{"compound": "Sr2Zn2GeSn", "space_group": "P-6m2, hexagonal", "method": "MACE-MPA-0 (machine-learned potential)", "bulk modulus [GPa]": 44}